We ran HSE06+D3(BJ) on NbBSe (R-3m, no. 166) and found that its volume is 14.1 Å³/atom.
When Al2AuPt2Ru (P-4m2, no. 115) is calculated with mBEEF, the volume is 17.1 Å³/atom.
When Mo2SrSi2C (P4/mmm, no. 123) is calculated with r²SCAN, the volume is 16.5 Å³/atom.
We ran r²SCAN on ZnLu2La (P4mm, no. 99) and found that its volume is 27.6 Å³/atom.